{"formula": "Sr2MoO5", "sg": "P4mm", "xc": "DFT-r2SCAN", "atomic volume [A^3/atom]": 16.2}